DFT results

When LaIr$_{2}$B$_{2}$ (space group Fddd, orthorhombic) is calculated with r2SCAN meta-GGA, the net spin moment is 0.0 μ_B/atom.
We ran r2SCAN+rVV10 on K$_{2}$Pt$_{3}$Sb$_{3}$ (space group P6$_{3}$/mcm, hexagonal) (remark: the magnetic order is undecided) and found that its net spin moment is 0.3 μ_B/atom.
We ran r2SCAN meta-GGA on Sc2(CO3)3 (space group R32) and found that its net spin moment is 0.0 μ_B/atom.
We ran r2SCAN meta-GGA on W3Te2Se4 (space group C2/m) and found that its net spin moment is 0.0 μ_B/atom.
When Sr2ZrMoO6 (space group P21/c) is calculated with r2SCAN meta-GGA, the net spin moment is 0.0 μ_B/atom.
We ran r2SCAN meta-GGA on GaGeAsO$_{6}$ (space group P4$_{2}$nm, tetragonal) and found that its net spin moment is 0.0 μ_B/atom.
When HfIr$_{5}$Ga$_{2}$ (space group P4/mmm, tetragonal) is calculated with r2SCAN meta-GGA, the net spin moment is 0.0 μ_B/atom.
When NH$_{4}$Mo$_{3}$S$_{6}$·NH$_{3}$ (space group P1, triclinic) is calculated with r2SCAN+rVV10, the net spin moment is 0.0 μ_B/atom.
We ran r2SCAN+rVV10 on HoErTaB$_{6}$ (space group P6mm, hexagonal) (remark: 4f moments left out) and found that its net spin moment is 0.0 μ_B/atom.
We ran r2SCAN+D4 on LiCdSiO$_{3}$(OH) (space group P2$_{1}$, monoclinic) and found that its net spin moment is 0.0 μ_B/atom.
When barium disulfide (BaS$_{2}$) (space group C2/c, monoclinic) is calculated with r2SCAN+rVV10, the net spin moment is 0.0 μ_B/atom.
We ran DFT (PBEsol) on Hf$_{3}$Sn$_{2}$C$_{2}$ (space group P$\bar{3}$m1, trigonal) and found that its net spin moment is 0.0 μ_B/atom.
When CuVO$_{4}$ (space group C2/c, monoclinic) is calculated with r2SCANh, the net spin moment is 0.0 μ_B/atom.
We ran r2SCAN meta-GGA on Y9Hf10N20 (space group P-3m1) and found that its net spin moment is 0.0 μ_B/atom.
When Sr5CaSi2O10 (space group P21) is calculated with HSE06 hybrid DFT, the net spin moment is 0.0 μ_B/atom.
We ran r2SCAN meta-GGA on Sr$_{7}$EuAg$_{8}$(AsO$_{4}$)$_{8}$ (space group Cm, monoclinic) (remark: the magnetic order is undecided) and found that its net spin moment is 0.1 μ_B/atom.
We ran r2SCAN meta-GGA on Sc$_{2}$W$_{3}$N$_{6}$ (space group Cm, monoclinic) and found that its net spin moment is 0.0 μ_B/atom.
We ran r2SCAN meta-GGA on Na$_{5}$Mg$_{4}$Au$_{5}$Sc$_{2}$Sn$_{4}$O$_{20}$ (space group P$\bar{1}$, triclinic) and found that its net spin moment is 0.0 μ_B/atom.
When Y2Te3O12 (space group Pbcn) is calculated with HSE06 hybrid DFT, the net spin moment is 0.0 μ_B/atom.
We ran r2SCAN+rVV10 on Pt$_{7}$Sb (space group Fm$\bar{3}$m, cubic) and found that its net spin moment is 0.0 μ_B/atom.
When RbPb2BiSe4 (space group R-3m) is calculated with r2SCAN meta-GGA, the net spin moment is 0.0 μ_B/atom.
When Mg$_{2}$PdO$_{4}$ (space group P4$_{1}$22, tetragonal) is calculated with r2SCAN+rVV10, the net spin moment is 0.0 μ_B/atom.
We ran HSEsol on Ca$_{2}$La$_{2}$NiO$_{7}$ (space group Pc, monoclinic) and found that its net spin moment is 0.0 μ_B/atom.
We ran r2SCAN meta-GGA on Ni$_{3}$Mn$_{2}$Mo$_{3}$N$_{8}$ (space group Cm, monoclinic) and found that its net spin moment is 0.0 μ_B/atom.